Calculated properties

Within r²SCAN+SOC, half-Heusler HoAuSn (remark: The undoped crystal's own electrons and holes change the coefficient by 10 μV/K or more up to 10²⁰ per cm³ at 300 K, up to 10²⁰ at 600 K and up to 10²⁰ at 900 K, and the second set's often at heavier doping and lower temperature too. Those values, of which some even have their sign reversed, hang on the overlap, and on giving electrons and holes the same relaxation time. r2SCAN can close a real gap. In the DFT code and without spin-orbit coupling, HSE06 gives these bands a gap of 0.21 eV) is found to have a Seebeck coefficient S (undoped, DOS scattering, 300 K) of 38 uV/K, a Seebeck coefficient S (undoped, DOS scattering, 600 K) of 28 uV/K and a Seebeck coefficient S (undoped, DOS scattering, 900 K) of 17 uV/K.